First-principles data

[HSE06] CaPb₂Te₃, (010) film, ≈10-Å-thick layer: calculated smallest direct gap = 1.833 eV
[PBEsol] (0 0 1) Fe₂Ir surface (Cmcm), 10.1 Å thick (remark: not the ground state; doubtful): surface energy = 2.67 J/m2
[r2SCAN-L] La₃ScO (Pm3̄m), neutral interstitial H (Hᵢ), 35-site supercell, all Δμ = 0 relative to the elemental phases (remark: doubtful: it includes the strain energy of another functional's geometry): defect formation energy = -0.74 eV
[r2SCAN] (0 0 1) YNiGe₂ surface (Cmcm), 6.2 Å thick: surface energy = 1.19 J/m2
[r2SCAN] Bi₄P₃Se (Pm): density of states within about 0.4 eV of the Fermi level = 0.332 states/eV per atom
[HISS] HfTaS₂Se₂ (Cm), sheet, 1L (remark: doubtful): work function = 5.49 eV
[SCAN+rVV10] Co3N (P6322), Br substituting for N, 1 in 6: density of states within about 0.4 eV of the Fermi level = 0.750 states/eV per atom, spin polarisation near the Fermi level = -40.76 %, net spin moment of the cell = 25.11 μB, largest spin moment on one atom = 1.616 μB
[HSE06+D3(BJ)] Sn₄PtS₈Se₂ (Cm): calculated widest gap near the Fermi level = 1.929 eV, calculated gap between filled and empty levels = 1.929 eV
[PBEsol] Pt2In3 (P-3m1): lattice constant a = 4.543 Å, lattice constant c = 5.544 Å; vs measured: a = 4.53, c = 5.51 Å (D5_13)
[HSE06] BaSr₂Cu (R3m), La at the Sr position (La_Sr) (site 2 of 2), 1 in every 14 substituted: substitution energy = 0.22 eV
[r2SCAN+SOC] SrIrGe₃ (I4mm), neutral Ir vacancy (V_Ir), supercell size: 25 atoms: density of states within about 0.4 eV of the Fermi level = 0.359 states/eV per atom
[r2SCAN] Sc₄IrCo₂ (R3̄m), Al at the Co position (Al_Co), 1 in every 8 substituted: density of states within about 0.4 eV of the Fermi level = 0.569 states/eV per atom